Simulation summary

With PBE+D3(BJ), we obtain for rhombohedral Hg2SbBr (R3m, rhombohedral) a D(E) averaged from about 0.2 eV below to about 0.2 eV above E_F of 0.165 states/eV per atom and a Fermi-surface average of v_F of 3.452 10⁵ m/s.

Calculations on monoclinic TiPtS4 (P2/m, monoclinic) (lattice parameters set to CrPtS4 values) with rev-vdW-DF2 (remark: doubtful) yield a D(E) averaged from about 0.2 eV below to about 0.2 eV above E_F of 0.200 states/eV per atom.

Calculations on LiIr (P-6m2) with revTPSS yield a D(E) averaged from about 0.2 eV below to about 0.2 eV above E_F of 0.632 states/eV per atom.

Calculations on orthorhombic Lu2FeCoC2 (Pmmm, orthorhombic) with DFT-PBEsol (remark: doubtful: the average over energy may be far from the value at the Fermi level itself, and can even change the other way) yield a D(E) averaged from about 0.2 eV below to about 0.2 eV above E_F of 0.653 states/eV per atom.

Calculations on cubic Li2HgBi (F-43m, cubic) with DFT (r2SCAN) yield a D(E) averaged from about 0.2 eV below to about 0.2 eV above E_F of 0.578 states/eV per atom and a Fermi-surface average of v_F of 5.074 10⁵ m/s.

Calculations on monoclinic MnFeGaAs (P21, monoclinic) (+2.25% (010) biaxial strain, out-of-plane dimension fixed) with DFT (r2SCAN) yield a D(E) averaged from about 0.2 eV below to about 0.2 eV above E_F of 0.549 states/eV per atom, a spin polarization near the Fermi level of -14.41 % and a highest spin magnetic moment among all atomic sites of 2.731 μ_B.

With PBE+rVV10L, we obtain for TiMoN2 (P63/mmc) (+1% biaxial strain in the (0001) plane) a D(E) averaged from about 0.2 eV below to about 0.2 eV above E_F of 0.427 states/eV per atom.

Calculations on tetragonal ThP2 (P4/nmm, tetragonal) (lattice parameters set to ThAs2 values) with DFT (r2SCAN) yield a D(E) averaged from about 0.2 eV below to about 0.2 eV above E_F of 0.356 states/eV per atom.